{"formula": "gallium phosphide (GaP)", "sg": "F-43m", "case": "knocked-on gallium atom, E_recoil = 35.7 eV, single run, T = 0 K, N = 144 atoms, CN = 4 (P), PKA direction [1 1 0.17], 28° off the PKA→P bond vector, impact parameter b = 0.5 Å to Ga 3.8 Å ahead", "xc": "r2SCAN molecular dynamics", "remark": "the atoms were still rearranging at a trajectory's end", "final N_vac(Ga)": 0.00, "final N_vac(P)": 1, "final count of defect atoms (interstitials + shifted atoms + antisites)": 2, "number of same-species replacements": 1, "final PKA displacement [Å]": 0.4}